| Formula | Space group | Theory | Shear modulus [GPa] | Modulus of elasticity [GPa] |
|---|---|---|---|---|
| RbCu(OH)₄ | C2/m, no. 12 | r2SCAN+rVV10 | 15 | 38 |
| Lu₆Zr₂₁C₂₆ | I4mm, no. 107 | r2SCAN | 146 | 352 |
| V₃Re₂Os₂Al | I4/mmm, no. 139 | r2SCAN | 156 | 396 |
| KBaScMoO₆ | P6₃mc, no. 186 | r2SCAN | 48 | 125 |
| PbCu₂O₄ | I4₁/a, no. 88 | r2SCAN+U+rVV10 | 62 | 165 |
| CuGa₅S₈ | P4̄, no. 81 | r2SCAN | 32 | 80 |
| Sr₄LaAsSe₄ | I4/m, no. 87 | r2SCAN+rVV10 | 33 | 81 |
| ThPdSn | Pnma, no. 62 | LDA | 46 | 122 |
| NbPtAl | P6₃/mmc, no. 194 | r2SCAN | 58 | 158 |
| Cu2Se | P43212 | PBEsol | 32 | 86 |
| Hf₈Ge₃Si₅O₃₂ | P4̄, no. 81 | r2SCAN | 113 | 294 |
| CuIn3P2S2 | P-4m2 | r2SCAN | 30 | 78 |
| CaZnS₂ | Pna2₁, no. 33 | r2SCAN | 32 | 79 |
| LaTiF7 | P21 | r2SCAN | 23 | 59 |
| PmCd₂F₇ | I4/m, no. 87 | r2SCAN+rVV10 | 37 | 99 |
| ScHfSi₂ | Amm2, no. 38 | r2SCAN | 87 | 213 |
| Mn₂FeVN₄ | P4/mmm, no. 123 | r2SCAN | 122 | 309 |
| Sr2BeMnO5 | Imma | r2SCAN | 91 | 227 |
| TaIrAu | Pnma, no. 62 | r2SCAN | 95 | 252 |
| tetragonal dichromium boride | - | PBEsol | 200 | 495 |
| Sr3Sc2O5Te | P4/mmm | r2SCAN | 49 | 125 |
| ZnInO(PO₄) | Pnnm, no. 58 | r2SCAN+rVV10 | 40 | 103 |
| ordered Ga₀.₈Al₀.₂N | I4̄m2, no. 119 | r2SCAN+rVV10 | 116 | 291 |
| Ni16CdGe15 | Pm | r2SCAN | 60 | 159 |